Formula; Space group; System; Functional; Remark; Energy of substitution [eV]
Pt7Ag5; P2/m; Pd substituting for Ag (next to 5 Ag and 7 Pt), 1 in 10; DFT (PBEsol); -; -0.21
potassium barium antimonide KBaSb; P6₃/mmc, hexagonal; Ba-site Rb (Rb_Ba), 1/12 substitution; hybrid DFT (HSE06); doubtful: it includes the strain energy of another functional's geometry; 1.90
Pt3In4; R-3m; Cd substituting for In (7-fold site), 1 in 16; DFT (r2SCAN); -; 0.43
Cr; Pm-3n; V substituting for Cr (14-fold site), 1 in 32; r²SCAN+rVV10; -; -0.15